First-principles data

compound & system & method & QTAIM charge of the reacting W atom at the transition state [e] & QTAIM charge of the reacting Hf atom at the transition state [e] & QTAIM charge of the reacting N atom at the transition state [e] \\
\hline
bare W(110) & reaction Hf(NMe2)4 → Hf(NMe2)3* + NMe2* (Hf(NMe2)4 = tetrakis(dimethylamido)hafnium) at a full inhibitor layer of pyrrole (bound by pyrrole → C4H4N* + ½ H2; 4.7 per nm²), less one molecule per cell,, 1.48 nm² cell & r²SCAN+rVV10 & 0.31 & 2.36 & -1.17 \\